Simulation summary

formula & symmetry & system & theory & remark & surface energy σ [J m-2] \\
\hline
tetragonal In$_5$ZnRh$_2$ (001) & P4$_2$/m, tetragonal & 7.1 Å thick film & HSE03 & doubtful: it includes the strain energy of another functional's geometry & 1.25 \\
BaSn2Te3 & C2/c & (001) surface, 8.7 Å film & PBEsol & - & 0.28 \\